Calculated properties

Calculations on Ta5SiC4 [P63/mmc] with DFT-PBEsol yield an energy of formation of -0.64 eV/atom.